Simulation summary

| formula | space group | system | theory | remark | result |
|---|---|---|---|---|---|
| Pd6FeCoAg4 | I4/mmm, No. 139 | - | PBEsol | not the ground state | bulk modulus K 167 GPa |
| ordered ZnIn0.5Ga1.5O4 | R-3m, No. 166 | - | PBEsol | doubtful: two programs disagree under PBEsol | ne − no 0.035 |
| Cd2ZnF6 | P-3m1 | - | PBEsol | without LO-TO splitting | ω_max(Γ) 485 cm⁻¹ |
| Sr2CuAgP2 | P-6m2, No. 187 | - | HSE06 | - | calculated E_gap 0.64 eV |
| MgBe2SeS2 | Cc, No. 9 | +2.4% uniaxial deformation along [001] | CHGNet 0.3.0+D3(BJ) (machine-learned potential) | without LO-TO splitting | ω_max(Γ) 492 cm⁻¹ |
| Ni2In3 | P-3m1 | -0.8% uniaxial strain along [11-20] | r2SCAN+rVV10 | - | D(E) averaged from about 0.2 eV below to about 0.2 eV above EF 0.307 states/eV per atom; strain energy Es 0.440 meV atom⁻¹; applied uniaxial stress (σ > 0 for tension) -1.051 GPa |
| NaBe4Sb3 | R-3m | - | PBEsol | - | bulk modulus K 46 GPa |
| Al7P5Sb2 | R3m | - | MS0 | - | me* 0.35 m₀ |